With r2SCAN+rVV10, we obtain for PaCuCsS4 (space group P21/m, No. 11) a ΔEf of -1.38 eV per atom.

Calculations on YbCa2Sb2 (space group P-3m1, No. 164) with r2SCAN+rVV10 yield a ΔEf of -1.14 eV per atom.